Computed values

The reaction O-H* + Ru(EtCp)(dmpd) → O-Ru(EtCp)* + Hdmpd (Ru(EtCp)(dmpd) = (2,4-dimethylpentadienyl)(ethylcyclopentadienyl)ruthenium) at a full inhibitor layer of butylphosphonic acid (bound by BuPO3H2 + OH* → PC4H10O3* + H2O; 3.4 per nm²), less one molecule per cell, on amorphous SiO2 surface with an OH density of 4.1 nm⁻² (supercell area of 1.45 nm²) was studied in r²SCAN+rVV10 (remark: an unconfirmed saddle; one patch of a glass that a learned potential made; the slab has a lower form), where its H–C distance of the forming or breaking bond in the activated complex equals 1.09 Å, its Ru–O distance of the forming or breaking bond in the activated complex equals 2.92 Å, its O–H distance of the forming or breaking bond in the activated complex equals 2.56 Å, its rTS(Ru–C), shortest of 5 reacting contacts equals 2.15 Å and its d(Ru–C)_TS, longest of 5 reacting pairs equals 2.90 Å.